{"compound": "MgTiO3 (magnesium titanium trioxide)", "space_group": "No. 12", "system": "cell parameters taken from MgSiO3", "method": "PBEsol+DMFT", "long-time d-shell moment in the paramagnet (maximum over sites) [Bohr magnetons]": 0.025, "maximum equal-time d-shell moment [Bohr magnetons]": 1.228}